Computed values

ordered AuIn1.5Ga0.5 (P-4m2); r2SCAN; DOS at the Fermi level: 0.30 per eV per atom
Sr2Pd4Ga3Bi (P-4m2); r2SCAN; DOS at the Fermi level: 0.41 per eV per atom
Mg3Y2 (P4/mmm); r2SCAN; DOS at the Fermi level: 0.58 per eV per atom
Ta5B2P (I4/mcm); r2SCAN; DOS at the Fermi level: 0.17 per eV per atom
Ca6In5 (Immm); r2SCAN; DOS at the Fermi level: 0.52 per eV per atom
Pt9HfY2 (P4/mmm); r2SCAN; DOS at the Fermi level: 0.52 per eV per atom
Mo2W4V (P-1); r2SCAN; DOS at the Fermi level: 0.40 per eV per atom
Al2PtV (P4/mmm); r2SCAN; DOS at the Fermi level: 0.39 per eV per atom
In2Co3Ta (P4/mmm); r2SCAN; DOS at the Fermi level: 0.33 per eV per atom
CuHoSi (P63/mmc); r2SCAN; DOS at the Fermi level: 0.36 per eV per atom
PtRh2LaB (P4/mmm); r2SCAN; DOS at the Fermi level: 0.13 per eV per atom
Pd6Ni5Fe (P2/m); r2SCAN; DOS at the Fermi level: 0.97 per eV per atom
MnTa4Si3 (I4/mcm); r2SCAN; DOS at the Fermi level: 0.31 per eV per atom
Pd2MgAs (Pnma); r2SCAN; DOS at the Fermi level: 0.27 per eV per atom
WTaS4 (Amm2); r2SCAN+rVV10; DOS at the Fermi level: 0.33 per eV per atom
BiMg7 (P-6m2); r2SCAN; DOS at the Fermi level: 0.38 per eV per atom